Computed values

Calculations on an O atom (neighbours Ga at 1.84 Å (which has 4 O), Ga at 1.95 Å (5 O), In at 2.13 Å (5 O)) in InGaZnO$_{4}$ (amorphous, quench rate = 270 K/ps) (pristine, quenched model 3, 1 eV broadening, energies calibrated against the measured ZnO peak) with r2SCAN with a full core hole (remark: such values missed their lab check; a learned potential made the glass) yield an O K-edge absorption threshold (taken at a cross-section of 0.25 Mb) of 532.11 eV, a centroid energy of the O K-edge absorption spectrum between 528 and 548 eV of 538.73 eV, a X-ray absorption peak energy E$_{p}$ (O K edge, 1st of 3 peaks) of 533.8 eV, a position of the 2nd of 3 oxygen K-edge absorption peaks of 537.6 eV and an O K-edge photoabsorption peak location (no. 3 of 3) of 545.2 eV.